PET-OMat-S (machine-learned potential) run on Sn2Ge2SeTe3 [Cm], (010) face, 6.5 Å thick film finished: surface energy σ = 0.33 J m-2
DFT (PBEsol) run on SbGaSe2Te, freestanding sheet finished: unit cell dimension a = 3.912 Å, average nearest-neighbour interatomic distance = 2.747 Å, height difference Δz between the highest and lowest atoms = 6.566 Å, avg. distance from Ga to its 6 NNs = 2.683 Å